We ran DFT (r2SCAN) on Ca1 Cu1 Ru1 Si2(100) (space group I-4m2, No. 119) (6.0 Å slab) and found that its average nearest-neighbour interatomic distance is 2.466 Å, its film thickness (nucleus to nucleus) is 4.400 Å and its min. internuclear distance is 2.290 Å.
When hexagonal perovskite RbCoCl<sub>3</sub>(11-20) (10.4 Å slab) is calculated with hybrid DFT (HSE06), the average nearest-neighbour interatomic distance is 2.608 Å, the film thickness (nucleus to nucleus) is 10.32 Å and the min. internuclear distance is 2.386 Å.
When the (100) surface of La2Rh2In (space group P4/mbm) (3.8 Å film) is calculated with DFT (r2SCAN), the average nearest-neighbour interatomic distance is 2.567 Å, the film thickness (nucleus to nucleus) is 3.070 Å and the min. internuclear distance is 2.547 Å.
When a slab cut parallel to the (110) plane of Fe2 Ge1 Mn1 (~8 Å thick, outermost Fe replaced by Co) is calculated with DFT (PBEsol), the average nearest-neighbour interatomic distance is 2.375 Å, the out-of-plane distance between the outermost atoms is 6.401 Å and the shortest interatomic distance between a substituted site and the remainder of the film is 2.334 Å.
We ran DFT (r2SCAN) on Cu1 Ge2 Hf1(100) (space group P4/nmm, No. 129) (9.4 Å slab) and found that its average nearest-neighbour interatomic distance is 2.545 Å, its film thickness (nucleus to nucleus) is 7.754 Å and its min. internuclear distance is 2.329 Å.
When Ni3 Ti1 Zn2(10-10) (space group P-3m1, No. 164) (3.5 Å slab) is calculated with DFT (r2SCAN), the average nearest-neighbour interatomic distance is 2.299 Å, the film thickness (nucleus to nucleus) is 2.710 Å and the min. internuclear distance is 2.149 Å.
When Ag1 Sr2(001) (space group C2/m, No. 12) (7.5 Å slab) is calculated with DFT (PBEsol), the average nearest-neighbour interatomic distance is 3.049 Å, the film thickness (nucleus to nucleus) is 6.183 Å and the min. internuclear distance is 2.793 Å.
We ran DFT (r2SCAN) on the (100) surface of RuB (space group Immm) (8.7 Å film) and found that its average nearest-neighbour interatomic distance is 1.971 Å, its film thickness (nucleus to nucleus) is 7.059 Å and its min. internuclear distance is 1.805 Å.
When Al1 Co1 Rh1 Ru1(11-20) (space group P3m1, No. 156) (8.2 Å slab) is calculated with DFT (r2SCAN), the average nearest-neighbour interatomic distance is 2.460 Å, the film thickness (nucleus to nucleus) is 7.119 Å and the min. internuclear distance is 2.364 Å.
When In1 Mg1 Sc2(110) (space group Pmmm, No. 47) (10.3 Å slab) is calculated with DFT (r2SCAN), the average nearest-neighbour interatomic distance is 3.094 Å, the film thickness (nucleus to nucleus) is 8.006 Å and the min. internuclear distance is 3.058 Å.
We ran hybrid DFT (HSE06) on As2 Ba1 Li4(10-11) (space group R-3m, No. 166) (11.4 Å slab) and found that its average nearest-neighbour interatomic distance is 2.690 Å, its film thickness (nucleus to nucleus) is 11.49 Å and its min. internuclear distance is 2.529 Å.
We ran DFT (PBEsol) on V(001) (space group Im-3m, No. 229) (7.4 Å slab) and found that its average nearest-neighbour interatomic distance is 2.475 Å, its film thickness (nucleus to nucleus) is 5.558 Å and its min. internuclear distance is 2.450 Å.
When Cd1 Hg2 S3(100) (space group Cmc2<sub>1</sub>, No. 36) (6.2 Å slab) is calculated with DFT (r2SCAN), the average nearest-neighbour interatomic distance is 2.445 Å, the film thickness (nucleus to nucleus) is 4.297 Å and the min. internuclear distance is 2.406 Å.
When Co4 Ir3(11-20) (space group R-3m, No. 166) (3.9 Å slab) is calculated with DFT (r2SCAN), the average nearest-neighbour interatomic distance is 2.378 Å, the film thickness (nucleus to nucleus) is 2.507 Å and the min. internuclear distance is 2.246 Å.
We ran DFT (r2SCAN) on Hf1 Nb1 Ta1(11-20) (space group P3m1, No. 156) (9.4 Å slab) and found that its average nearest-neighbour interatomic distance is 2.738 Å, its film thickness (nucleus to nucleus) is 7.034 Å and its min. internuclear distance is 2.675 Å.
When the (001) surface of WRh2 (space group I41/amd) (17.2 Å film) is calculated with DFT (r2SCAN), the average nearest-neighbour interatomic distance is 2.649 Å, the film thickness (nucleus to nucleus) is 15.31 Å and the min. internuclear distance is 2.572 Å.
When Au1 Nb1 Ru1(100) (space group Cmcm, No. 63) (9.2 Å slab) is calculated with DFT (r2SCAN), the average nearest-neighbour interatomic distance is 2.616 Å, the film thickness (nucleus to nucleus) is 7.889 Å and the min. internuclear distance is 2.488 Å.
We ran DFT (r2SCAN) on Au3 Pt1(11-20) (space group P-6m2, No. 187) (5.6 Å slab) and found that its average nearest-neighbour interatomic distance is 2.676 Å, its film thickness (nucleus to nucleus) is 4.039 Å and its min. internuclear distance is 2.657 Å.
We ran DFT (PBEsol) on a slab cut parallel to the (010) plane of Cu1 Ge2 Sr2 (ca. 9 Å thick, in the ordered crystal's own setting, outermost Sr sites occupied by Na) and found that its average nearest-neighbour interatomic distance is 2.656 Å, its out-of-plane distance between the outermost atoms is 6.659 Å and its shortest interatomic distance between a substituted site and the remainder of the film is 3.082 Å.
When the (010) surface of FeAsTe (space group P21/c) (9.1 Å film) is calculated with hybrid DFT (HSE06), the average nearest-neighbour interatomic distance is 2.383 Å, the film thickness (nucleus to nucleus) is 7.964 Å and the min. internuclear distance is 2.292 Å.
We ran DFT (PBEsol) on the (100) surface of Sc5AsSe4 (space group Immm) (3.8 Å film) and found that its average nearest-neighbour interatomic distance is 2.562 Å and its min. internuclear distance is 2.547 Å.
When Co1 Cu1 Ni1(110) (space group P4mm, No. 99) (3.5 Å slab) is calculated with DFT (PBEsol), the average nearest-neighbour interatomic distance is 2.348 Å, the film thickness (nucleus to nucleus) is 1.776 Å and the min. internuclear distance is 2.233 Å.
We ran DFT (PBEsol) on Co3 Pd1 Ti4(11-20) (space group R-3m, No. 166) (6.3 Å slab) and found that its average nearest-neighbour interatomic distance is 2.445 Å, its film thickness (nucleus to nucleus) is 4.386 Å and its min. internuclear distance is 2.349 Å.
We ran DFT (PBEsol) on ordered Sb<sub>2</sub>Se<sub>0.5</sub>Te<sub>2.5</sub>(100) (space group Imm2, No. 44) (8.7 Å slab) and found that its average nearest-neighbour interatomic distance is 2.808 Å, its film thickness (nucleus to nucleus) is 7.553 Å and its min. internuclear distance is 2.585 Å.